First-principles data

We ran LAK on r²SCAN geometries on an O atom (bonded to 1 In and 2 Ga; 2.81 Å from the defect) at an O vacancy holding one H (charge +1; as H on metal; the missing O was bonded to 1 In, 2 Ga and 1 Zn; nearest metals Ga at 2.0 Å, Zn at 2.1 Å, In at 2.3 Å, Ga at 2.4 Å and Ga at 3.4 Å) in non-crystalline In–Ga–Zn oxide with [In]:[Ga]:[Zn] = 2:3:1 (remark: such values missed their lab check; a learned potential made the glass; includes a lasting rearrangement of the glass) and found that its quadrupole coupling C_Q of ¹⁷O is 5.25 MHz. We ran r²SCAN-D4/SMD//B3LYP-D4 on the aqueous cleavage of the Si-O bond of SiF3-OSiH3 (a cluster model of SiO2) by H2O2 (keeping its O-O bond) (3 further explicit waters, etchant at 1 mol/L, associative path) (remark: this method missed its lab check; the change with temperature is unreliable) and found that its log10 of the Eyring rate per bond in s⁻¹ (80 °C, 1 mol/L of etchant) is 3.8. When the band of the symmetric N-C stretch of CH3 bonded to N (one mode per cell) at the reacting site after the step SiMe3(NMe2) → SiMe3* + NMe2* on Mo(110) with a (2×1) half-layer of O in threefold hollows (cell area 1.1 nm²) is calculated with r²SCAN+rVV10 (remark: such values missed their lab check in r2SCAN+rVV10; the product may have lower forms), the harmonic wavenumber is 923 cm-1. When an O atom (bonded to 1 In, 1 Ga and 1 Zn at 1.84 to 2.07 Å) in non-crystalline In–Ga–Zn oxide with [In]:[Ga]:[Zn] = 1:4:1 (defect-free quenched configuration #6) is calculated with r²SCAN (remark: such values missed their lab check; a learned potential made the glass; the sign means little, as η is near 1), the quadrupole coupling C_Q of ¹⁷O is 5.65 MHz and the field-gradient asymmetry η is 0.94. We ran PBEsol on cobalt as a solute on the (111) face of Cu (Fm-3m) (Co adsorbed at a threefold hcp site on the terrace, one every 7.6 Å along the step direction, unreconstructed (332) vicinal with 11.7 Å wide terraces and close-packed type-B steps (triangular microfacets)) and found that its magnetic moment of Co is 1.9 μB. We ran r²SCAN on vanadium interstitial in amorphous Cu50Ta50 (relaxation started from the biggest holes in the network, averaged over sites) (remark: a learned potential made the glass) and found that its Bader charge of V (at the easiest hop's saddle) is 0.54 e, its Bader volume of V (at the easiest hop's saddle) is 12.3 Å³, its magnetic moment of V (at the easiest hop's saddle) is 1.20 μB and its distance from V to its nearest atom (at the easiest hop's saddle) is 2.37 Å. When interstitial In near the interface of amorphous HfO2 on amorphous InGaZn4O7 (6.8 Å into the amorphous InGaZn4O7 from interface 1, bonded to 5 O at charge +3, Fermi level at the VBM of amorphous InGaZn4O7, against tetragonal In) is calculated with HSE06 (remark: one site in one model; includes a wider rearrangement of the stack; the defect moves or rebonds away from this site; not converged with the cell's size; a hybrid's energy for a metal is a doubtful reference; not checked against measurements), the formation energy (charge +3) is -7.02 eV. When the (11-29) surface of Ti (P63/mmc) (unreconstructed, vicinal to (0001)) is calculated with RPBE on rescaled PBEsol geometries (remark: not checked against measurements), the work function is 3.53 eV. Experimentally, Ti (hcp, P63/mmc) has a work function of 4.33 eV. When the point defect Co(Mo) in Mo3Al (Pm-3n) is calculated with PBEsol on r²SCAN geometries, the magnetic moment of Co is 0 μB. We ran LDA on r²SCAN+rVV10 geometries on a free-standing GeO2(110) thin film (rutile, P42/mnm, 4 cation layers) (2×1 in-plane cell, uptake of 4 HF per face per 36 Å²) (remark: not checked against measurements; some molecules are loosely bound and turn easily; sensitive to the arrangement of H) and found that its magnitude of the difference between its faces' vacuum levels is 0.01 eV. When an O atom (bonded to 3 Ga; to 3 Ga and 1 Zn without the defect; 2.09 Å from the defect) at an O vacancy (charge +2; the missing O was bonded to 3 Ga; nearest metals Ga at 1.8 Å, Ga at 2.4 Å, Ga at 2.6 Å, Ga at 2.9 Å and Ga at 3.3 Å) in a-GaZnO (Ga:Zn = 5:1) is calculated with LAK on r²SCAN geometries (remark: such values missed their lab check; a learned potential made the glass; includes a lasting rearrangement of the glass), the quadrupole coupling C_Q of ¹⁷O is 5.77 MHz. When a surface S atom (bonded to H and Zn, and to Zn of the adsorbate; 0.1 Å below the adsorbate-free surface's top heavy atom; one of 2 alike) beside the adsorbed product of the step S-H* + ZnEt2 → S-ZnEt* + C2H6 on zinc-blende ZnS(110) with one H2S per top-layer Zn, one third dissociated to SH + H (adsorption density 0.82 nm⁻²) is calculated with PBEsol ΔSCF on r²SCAN+rVV10 geometries (remark: its lab check passed, but had no case like this; the surface is metastable, as it has a lower form; the product may have lower forms), the core-level S 2p3/2 binding energy (from the vacuum level of the adsorbate-free surface, calibrated to one measured line) is 167.04 eV and the core-level S 2p3/2 binding-energy shift (relative to the substrate's own line) is 0.57 eV. We ran rev-vdW-DF2//r²SCAN+rVV10 on the etch step (*Si)2(*SiH)Si(NH2) + HBr(g) → (*Si)2(*SiH)SiBr + NH3(g) (HBr replacing NH2) on NH2/H-terminated Si(100)-(2×1) (one of each per dimer, all NH2 on one side of the row) (1.18 nm² surface cell) (remark: not checked against measurements; a proton is already shared or passed in the adsorbed state) and found that its adsorption energy before reaction (negative if bound) is -1.06 eV. When the etch step (*O)2SiCl2 + HCl(g) + H2O(g) → (*O)SiCl3 + *OH + H2O(g) (HCl breaking the Si-O back bond, with H2O as the proton's relay; once the site has reacted with 1 HCl) on amorphous SiO2 with a surface OH concentration of 4.1 × 10¹⁴ cm⁻² (attack on the 1.61 Å bond of the Si with pre-reaction bonds to O (1.60, 1.61 Å) and Cl (2.02, 2.04 Å), in a cell of 1.45 nm²) is calculated with HSE06-D3(BJ)//r²SCAN+rVV10 with a ωB97M-V cluster correction (remark: not checked against measurements; a proton is already shared or passed in the adsorbed state; one patch of a glass that a learned potential made; one site of one small amorphous model; the surface is metastable, as it has a lower form), the co-adsorption energy of both molecules before reaction (negative if bound) is -1.08 eV. When the removal of one surface atom as InO(g) on clean InP(110) surface after uptake of 4.1 O atoms/nm² (1.47 nm² surface cell) is calculated with r²SCAN+rVV10 (remark: not checked against measurements; a rebuilt layer, which a real surface needn't reach; an upper bound), the removal energy (at the easiest site found, with any ligands taken from the surface) is 5.94 eV. We ran HSE06 on Li(i)-Be(Ga) in monoclinic Ga2O3 (charge +1, spin 1/2, on the Ga site with 4 O at a mean 1.84 Å, about Cs symmetry, nucleus: O with 1 Be at 1.56 Å and 2 Ga at 1.83 to 1.94 Å, 2.93 Å from the atom with the most spin, mean of 2 alike) and found that its isotropic ¹⁷O hyperfine coupling a is -3.39 MHz, its axial ¹⁷O hyperfine coupling b (A∥ = a + 2b) is -4.51 MHz, its quadrupole coupling eQVzz/h of ¹⁷O is 5.17 MHz, its field-gradient asymmetry η is 0.57, its net spin on the atom (in its Voronoi cell) is 0.023 electrons and its net s spin on the atom (in its PAW sphere) is 0.001 electrons. When H(i)-Vac(N) in beta-Si3N4 (N site with 3 Si ligands, mean bond length 1.73 Å, net spin moment 0 μB when the charge is +2 and 1 μB when it is +1) is calculated with HSE06 (remark: one charge is never the lowest (negative U); such values missed their lab check), the emission width at 0 K (electron capture at charge +2) is 0.43 eV. When Si(C9H6NO)(OH)4⁻ (aq) (trigonal bipyramidal, singlet, ligand bound by 1 phenolic O; ligand, in any protonation state: 8-hydroxyquinolinate) is calculated with ωB97M-V/SMD//B3LYP-D4 with no outer waters, the Wiberg bond order from Si to the ligand's phenolic O is 0.48, the lowest Wiberg bond order from Si to hydroxide is 0.57 and the highest Wiberg bond order from Si to hydroxide is 0.68. We ran HSE06 on r²SCAN geometries on an O atom (bonded to 3 In; 3.18 Å from the defect) at an O vacancy (charge 0; the missing O was bonded to 2 Ga and 1 Zn; nearest metals Ga at 1.3 Å, Zn at 1.9 Å, Ga at 2.7 Å, Zn at 2.8 Å and In at 3.4 Å) in non-crystalline In–Ga–Zn oxide with [In]:[Ga]:[Zn] = 2:1:2 (remark: such values missed their lab check; a learned potential made the glass; includes a lasting rearrangement of the glass) and found that its quadrupole coupling C_Q of ¹⁷O is 4.85 MHz. When the reaction Si-O + CH3OH → Si-OCH3 + H-O of one molecule with one Si-O bond in a-SiOCN containing 11 at.% H (Si40O40N18C10H14 cell) (one representative site, d(Si–O) = 1.6 Å, ∠Si–O–Si = 120°, attacked Si bound to 3 O + 1 C, leaving O to 2 Si) is calculated with r²SCAN+rVV10 (remark: the glass is a bond-switching model), the zero-point correction to the energy of the molecule beside the bond before it reacts (relative to the free gas and the empty glass) is 0.05 eV. We ran harmonic transition-state theory on r²SCAN+rVV10//rev-vdW-DF2 on the SiH3Cl* → SiH2Cl* + H* elementary reaction on Si-terminated MnP-type RhSi ((011) facet, axes b < a < c) with an F precoverage of 15.2 per nm² (surface cell area 1.58 nm²) (remark: the same calculation in rev-vdW-DF2 missed its lab check on clean surfaces' barriers; the layer has a lower arrangement that the search missed; the surface itself rearranges; counts from the reactant's rearranged layer; the top may be too high, as its layer is in a higher form than the reactant's; may include a further rebuilding of the surface; the layer is metastable; a lower path, on which other bonds change too, may exist; only an estimate, as no saddle converged; may be too fast, as any rise to the separated fragments isn't counted; a reactant or product has no intact minimum) and found that its log10 of the reaction probability per collision from the gas (300 °C, if the layer doesn't block it) is -17.0. When the band of the bend of CH bonded to two C and Ru (the 2nd highest in wavenumber of 6 such; one mode per cell) at the reacting site after the step RuCp2 → Ru(C5H5)* + C5H5* on adsorbate-free Rh(111) (cell area 1.0 nm²) is calculated with PBEsol (remark: not checked against measurements; the product may have lower forms), the infrared intensity (per cell, field normal to the surface) is 0.0 km/mol. When an O atom (in C6H15O3Si; bonded to C and Si) of reacted Si(OEt)4 (split into C6H15O3Si (on Hf and O) and C2H5O (on Hf)) on bare, unpassivated (001) surface of the monoclinic polymorph of HfO2 (adsorption density 0.95 nm⁻²) is calculated with r²SCAN ΔSCF on r²SCAN+rVV10 geometries (remark: not checked against measurements; the surface is metastable, as it has a lower form; other products may be lower), the core-level O 1s binding-energy shift (relative to O bonded to C and Si in gaseous Si(OEt)4) is 1.08 eV, the initial-state part of the O 1s shift (relative to O bonded to C and Si in gaseous Si(OEt)4) is 2.08 eV and the final-state (screening) part of the O 1s shift (relative to O bonded to C and Si in gaseous Si(OEt)4) is -1.00 eV. When an O atom (bonded to 2 Ge at 1.75 to 1.78 Å with an angle of 135°; 3.6 Å from the defect's centre; 0.8 Å into the amorphous GeO2 from the interface) at a Ge dangling bond (backed by three Ge) (charge -1; 1.3 Å into the Ge from the interface) in a stack of GeO2/Ge(001) is calculated with r²SCAN ΔSCF on HSE06 geometries (remark: atoms' shifts narrowly missed their lab check; one small model of the interface), the core-level O 1s binding-energy shift (relative to the same atom without the defect) is -0.60 eV. When F on O's site in amorphous InGaZnO4 (at an O site originally bonded to In at 2.05 Å, In at 2.06 Å, In at 2.12 Å) is calculated with HISS (remark: a learned potential made the glass; not checked against measurements; one site in one model), the Fermi level, counted upwards from the conduction band minimum, at which the ion takes two electrons and parts into a neutral O vacancy and a distant ion (charge +1) is 0.23 eV. We ran ωB97M-V//r²SCAN+rVV10 on the ligand transfer F* + Hacac → acac* + HF, which hands acac to a top Li atom (originally bonded to 5 F) on LiF(100) (1.18 nm² cell) (remark: not checked against measurements; other bonds change too) and found that its reaction energy (from the separated reactants to the adsorbed products, before desorption) is 1.30 eV. When an O atom (of a hydroxyl; neighbours In at 2.28 Å (which has 6 O), In at 2.41 Å (6 O), In at 2.48 Å (6 O); H at 0.965 Å; 0.97 Å from the defect) at interstitial H (charge +1; as a hydroxyl; nearest metals In at 2.7 Å, Zn at 2.7 Å, Zn at 2.8 Å, In at 2.8 Å and In at 2.9 Å) in non-crystalline In–Ga–Zn oxide with [In]:[Ga]:[Zn] = 4:1:1 is calculated with r²SCAN with a full core hole (remark: such values missed their lab check; a learned potential made the glass), the shift of the onset of the O K-edge absorption (relative to the same atom without the defect) is 1.72 eV and the shift of the centroid of the O K-edge absorption (relative to the same atom without the defect) is 1.07 eV. We ran RPBE on rescaled r²SCAN geometries on an unsupported Ø 1.33 nm nanowire with [010] axial orientation, made of IrSi (Pnma) (modeled as a periodic Ir16Si16 cell of 32 atoms) (remark: this method missed its lab check on elements' work functions) and found that its work function is 4.54 eV. We ran rev-vdW-DF2 on an ordered monolayer of the carboxylic acid C7H6O2 (R-COOH → RCOO* + ½ H2, R = phenyl) on uncoated RuAl(110) substrate (3.99 molecules/nm², 2 per cell) (remark: this kind of calculation missed its lab check; r2SCAN+rVV10's magnetism here may be an artefact; such tilts were far too large) and found that its mean tilt of the tails from the surface normal is 9 degrees. When S on As's site in cubic BAs (F-43m) (neutral, 1 unpaired electron, 1e20 defects/cm³) is calculated with r²SCAN + T-matrix and Boltzmann transport (remark: this method missed its lab check; leaves out scattering by the defect's spin or reorientation), the mean phonon-defect scattering rate from the force-constant change alone (1.5 THz) is 0.31 ns⁻¹, the mean phonon-defect scattering rate from the force-constant change alone (2 THz) is 1.1 ns⁻¹, the mean phonon-defect scattering rate from the force-constant change alone (3 THz) is 8.7 ns⁻¹, the mean phonon-defect scattering rate from the force-constant change alone (4 THz) is 49 ns⁻¹, the mean phonon-defect scattering rate from the force-constant change alone (6 THz) is 35 ns⁻¹ and the mean phonon-defect scattering rate from the force-constant change alone (8 THz) is 39 ns⁻¹. We ran ωB97M-V//ωB97X-D3(BJ) on gaseous Co(SiClF2)Cl (remark: a ground state's spin is unsure) and found that its energy of the doublet relative to the quartet is 30.6 kJ/mol. We ran r²SCAN with a full core hole on an O atom (of a hydroxyl; neighbours Ga at 1.88 Å (which has 4 O), Ga at 1.93 Å (5 O); H at 0.973 Å; 0.97 Å from the defect) at interstitial H (charge +1; as a hydroxyl; nearest metals Ga at 2.5 Å, Ga at 2.6 Å, Ga at 2.7 Å, Zn at 2.9 Å and Ga at 2.9 Å) in a-GaZnO (Ga:Zn = 2:1) (remark: such values missed their lab check; a learned potential made the glass; includes a lasting rearrangement of the glass) and found that its shift of the onset of the O K-edge absorption (relative to the same atom without the defect) is 1.33 eV and its shift of the centroid of the O K-edge absorption (relative to the same atom without the defect) is 0.75 eV.